First-principles data

LAK on r2SCAN geometries gives a Zn atom (bonded to 4 O at 1.92 to 2.00 Å) in amorphous phase of In-Ga-Zn-O with 2:1:3 cation stoichiometry (sample 7, generated by quenching, no defect introduced) (remark: such values missed their lab check; a learned potential made the glass) a ⁶⁷Zn quadrupolar coupling constant C_Q of -12.8 MHz.

LAK on r2SCAN geometries gives a Zn atom (bonded to 4 O at 1.90 to 2.00 Å) in amorphous GaZnO_x (Ga/Zn = 1/2) (sample 3, generated by quenching, no defect introduced) (remark: such values missed their lab check; a learned potential made the glass) a ⁶⁷Zn quadrupolar coupling constant C_Q of 18.7 MHz.

LAK on r2SCAN geometries predicts that a Zn atom (bonded to 4 O at 1.96 to 2.05 Å) in amorphous InZnO_x (In/Zn = 1/2) (sample 4, generated by quenching, no defect introduced) (remark: such values missed their lab check; a learned potential made the glass) has a ⁶⁷Zn quadrupolar coupling constant C_Q of 17.5 MHz.

HSE06 on r2SCAN geometries gives a Zn atom (bonded to 4 O; 2.67 Å from the defect) at interstitial H (charge +1; as a hydroxyl; nearest metals Zn at 2.6 Å, Zn at 2.6 Å, Zn at 2.7 Å, Zn at 3.1 Å and Ga at 3.4 Å) in amorphous GaZnO_x (Ga/Zn = 1/5) (remark: such values missed their lab check; a learned potential made the glass; includes a lasting rearrangement of the glass) a ⁶⁷Zn quadrupolar coupling constant C_Q of 24.9 MHz.

LAK on r2SCAN geometries gives a Zn atom (bonded to 4 O; 3.36 Å from the defect) at an O vacancy holding one H (charge +1; as H on metal; the missing O was bonded to 4 Zn; nearest metals Zn at 1.9 Å, Zn at 2.0 Å, Zn at 2.1 Å, Zn at 2.7 Å and Zn at 3.4 Å) in amorphous InZnO_x (In/Zn = 1/3) (remark: such values missed their lab check; a learned potential made the glass) a ⁶⁷Zn quadrupolar coupling constant C_Q of 32.1 MHz.

r²SCAN predicts that a Zn atom (bonded to 4 O; 3.10 Å from the defect) at an O vacancy holding one H (charge -1; as H on metal; the missing O was bonded to 2 In and 2 Zn; nearest metals Zn at 2.0 Å, In at 2.0 Å, Zn at 2.2 Å, In at 2.4 Å and Zn at 3.1 Å) in amorphous phase of In-Ga-Zn-O with 5:1:6 cation stoichiometry (remark: such values missed their lab check; a learned potential made the glass; it may ionize in a larger cell; metals trap two of the electrons, and in HSE06 such forms are almost never as stable as charge +1) has a ⁶⁷Zn quadrupolar coupling constant C_Q of 11.1 MHz and an asymmetry parameter η of the electric field gradient tensor of 0.27.

r2SCAN with semicore states gives a Zn atom (bonded to 4 O at 1.89 to 2.05 Å) in amorphous phase of In-Ga-Zn-O with 1:3:6 cation stoichiometry (sample 8, generated by quenching, no defect introduced) (remark: such values missed their lab check; a learned potential made the glass; the sign means little, as η is near 1) a ⁶⁷Zn quadrupolar coupling constant C_Q of -19.4 MHz.

r2SCAN with semicore states gives a Zn atom (bonded to 4 O at 1.97 to 2.09 Å) in amorphous InZnO_x (In/Zn = 2/1) (sample 3, generated by quenching, no defect introduced) (remark: such values missed their lab check; a learned potential made the glass; the sign means little, as η is near 1) a ⁶⁷Zn quadrupolar coupling constant C_Q of 22.3 MHz.

LAK on r2SCAN geometries gives a Zn atom (bonded to 4 O; 3.32 Å from the defect) at interstitial H (charge -1; as H on metal; nearest metals Zn at 1.8 Å, In at 1.8 Å, In at 2.7 Å, Zn at 3.3 Å and Zn at 3.3 Å) in amorphous phase of In-Ga-Zn-O with 3:2:1 cation stoichiometry (remark: such values missed their lab check; a learned potential made the glass; usually not the lowest form at this charge) a ⁶⁷Zn quadrupolar coupling constant C_Q of 9.1 MHz.

LAK on r2SCAN geometries gives a Zn atom (bonded to 4 O; 2.19 Å from the defect) at an O vacancy (charge 0; the missing O was bonded to 1 In, 1 Ga and 1 Zn; nearest metals In at 1.8 Å, Ga at 2.0 Å, Zn at 2.2 Å, In at 3.3 Å and In at 3.5 Å) in amorphous In-Ga-Zn oxide (In:Ga:Zn = 2:3:1) (remark: such values missed their lab check; a learned potential made the glass; includes a lasting rearrangement of the glass) a ⁶⁷Zn quadrupolar coupling constant C_Q of -15.2 MHz.

LAK on r2SCAN geometries predicts that a Zn atom (bonded to 4 O; 3.57 Å from the defect) at an O vacancy holding one H (charge -1; as H on metal; the missing O was bonded to 1 In, 1 Ga and 2 Zn; nearest metals In at 1.6 Å, Ga at 1.6 Å, Zn at 2.5 Å, Ga at 2.9 Å and Zn at 2.9 Å) in amorphous In-Ga-Zn oxide (In:Ga:Zn = 1:1:2) (remark: such values missed their lab check; a learned potential made the glass; metals trap two of the electrons, and in HSE06 such forms are almost never as stable as charge +1) has a ⁶⁷Zn quadrupolar coupling constant C_Q of -18.1 MHz.

HSE06 on r2SCAN geometries predicts that a Zn atom (bonded to 4 O; 3.97 Å from the defect) at an O vacancy holding one H (charge +1; as H on metal; the missing O was bonded to 4 Zn; nearest metals Zn at 1.9 Å, Zn at 1.9 Å, Zn at 2.1 Å, Zn at 2.6 Å and Zn at 3.2 Å) in amorphous InZnO_x (In/Zn = 1/5) (remark: such values missed their lab check; a learned potential made the glass) has a ⁶⁷Zn quadrupolar coupling constant C_Q of 20.8 MHz.